Calculated properties

Within rev-vdW-DF2, atomic Cl adsorbed on Ni-terminated δ-Ni2Si(100) (axes b < a < c) precovered with 5.7 Cl per nm² (1.05 nm² surface supercell) (remark: this method missed its lab check on clean surfaces) is found to have an E_ads (negative if bound) of -3.23 eV and a shift in adsorption energy vs. the clean surface (positive if weaker) of 0.33 eV.
Within B3LYP-D4/C-PCM with 12 explicit outer waters, aqueous [VO(SO4)(H2O)4] (octahedral, doublet, ligand bound by 1 sulfuryl O; ligand, in any protonation state: sulfate) is found to have a mean V–O distance to the ligand's sulphuryl O of 2.003 Å, a mean bond length ⟨V–O_oxo⟩ of 1.587 Å, an average V–O distance to the coordinated water molecules of 2.104 Å, a no. of H-bonds donated to outer H₂O of 6 and a total number of HBs accepted from the outer solvating waters of 6.
A C atom (in C2H6Al; bonded to 3 H and Al, and to W of the surface) of the adsorbed product of the step AlHMe2 → AlMe2* + H* on bare W(110) (coverage 0.88 per nm²) was studied in r²SCAN ΔSCF on r²SCAN+rVV10 geometries (remark: its lab check passed, but had no case like this; the product may have lower forms), where its binding energy of the C 1s photoemission line (zero at the Fermi level, calibrated using one measured line) equals 283.37 eV.
Within r²SCAN, an O atom (bonded to 1 In, 1 Ga and 2 Zn; 3.90 Å from the defect) at interstitial H (charge +1; as a hydroxyl; nearest metals Zn at 2.6 Å, Ga at 2.8 Å, In at 2.8 Å, In at 2.8 Å and Ga at 2.9 Å) in amorphous oxide with a metal composition of In:Ga:Zn = 2:1:3 (remark: such values missed their lab check; a learned potential made the glass; includes a lasting rearrangement of the glass) is found to have a ¹⁷O QCC (C_Q) of 1.81 MHz and a quadrupolar asymmetry of 0.71.
A N interstitial adjacent to a N interstitial (N_i–N_i) in wurtzite aluminum nitride (charge +2, Cs symmetry, local vibrational mode: the highest of 4, shared by the defect's N and N) was studied in HSE06 at r²SCAN's lattice, where its vibrational frequency in the harmonic approximation equals 1541 1/cm.
Within rev-vdW-DF2, NiCl2 adsorbed on Cl-precovered (8.7 nm⁻²) Si-terminated NiSi2(111) (1.15 nm² surface supercell) (remark: this method missed its lab check on clean surfaces; the surface itself rearranges) is found to have an E_ads (negative if bound) of -0.91 eV.
A Ga atom (bonded to 4 O; 3.96 Å from the defect) at interstitial H (charge +1; as a hydroxyl; nearest metals In at 2.4 Å, In at 2.6 Å, In at 2.6 Å, In at 2.8 Å and In at 2.9 Å) in amorphous indium gallium oxide with an atomic In:Ga ratio of 3:1 was studied in HSE06 on r²SCAN geometries (remark: such values missed their lab check; a learned potential made the glass), where its NQCC C_Q for Ga-71 equals -23.3 MHz.
non-crystalline Y2Si2O7 (cell size: 110 atoms, number of cells: 5) was studied in r²SCAN on r²SCAN+rVV10 geometries (remark: a learned potential made the glass), where its computed median energy gap at the Gamma point, counting tail states equals 4.83 eV.
Within PBEsol ΔSCF on r²SCAN+rVV10 geometries, a surface Hf atom (bonded to 5 O, and to O of the adsorbate; 0.8 Å below the adsorbate-free surface's top heavy atom; one of 2 alike) beside intact adsorbed O3 on clean m-HfO2(001) (adsorbed at a surface density of 0.95 × 10¹⁴ per cm²) (remark: its lab check passed, but had no case like this; the surface is metastable, as it has a lower form; at best metastable, as a reacted form is lower; a bond of the surface opens; less sure for a transition metal in a compound) is found to have a hafnium 4f7/2 core-electron binding energy shift (ΔCEBE) from the same level in the substrate of 0.02 eV.
Within DD-r²SCAN, Al on Ga's site next to a vacancy of Zn in InGaZnO4 (P2/m) (with its cations ordered, net spin 1 μB at charge -1 and 0 μB at charge -2) (remark: one charge is never the lowest (negative U)) is found to have a (2−/1−) charge transition level above the VBM of 1.81 eV and a (2−/1−) charge transition level below the CBM of 2.27 eV.
Within ωB97X-D3(BJ), the reactant complex of the gas-phase ligand exchange SnCl2 + SiH3N(CH3)2 → Sn(N(CH3)2)Cl + SiH3Cl (total electron spin 0) is found to have a r(Si–Cl) for the bond made in the reaction of 3.27 Å and a Mayer bond order of the Si–Cl bond formed in the reaction of 0.07.
Within harmonic transition-state theory on RPBE//rev-vdW-DF2, the dissociation SiH3CH3* → SiH2CH3* + H* on the mixed Ru/Si-terminated RuSi(110) surface (CsCl structure) precovered with 2.1 tmm per nm² (0.97 nm² cell, tmm: trimethylenemethane) is found to have a log10(k_rev/s⁻¹) at 300 °C, per site at unit coverages of 6.6 and a common logarithm of the reaction probability per surface collision from the gas phase at 300 °C, layer blocking not included of -3.6.